[r²SCAN] CoNiW2P4 [P-3m1], at 3 GPa: ΔV/V0 = -1.332 %
[rVV10] C10H16O5 [P1], external pressure of 0.5 GPa: ΔV/V0 = -3.116 %
[r²SCAN] Mn2CoGe [F-43m], at 8 GPa (remark: doubtful: the cells may be in different spin or electronic states, so their differences needn't come from the stated change): ΔV/V0 = -12.69 %
[r²SCAN] Zr2S [P63/mmc], external pressure of 2.5 GPa: ΔV/V0 = -1.925 %
[HSE06+D3] Ga5Al3Se7S [P3m1], at 1.5 GPa: ΔV/V0 = -5.532 %
[HSE06] Hf3TiO8 [R-3m], external pressure of 16 GPa: ΔV/V0 = -5.020 %
[PBEsol] GdSH [P4/nmm], external pressure of 6 GPa: ΔV/V0 = -5.888 %
[HSE06+D3] β-GaS [P63/mmc], at 1 GPa: ΔV/V0 = -3.500 %